Formula; Functional; Remark; Distance to the nearest Cu atom (at its lowest site) [Å]; Height above the clean surface's outermost atom (at its lowest site) [Å]; Bader charge (at its lowest site) [e]; Magnitude of its Hirshfeld spin moment (at its lowest site) [μB]
isolated Mo adatom on Cu(111) whose top layer contains Sn at a fraction of 1/4; r2SCAN+rVV10; "functionals disagree on its spin; the added element's arrangement is assumed"; 2.59; 1.34; 0.42; 3.65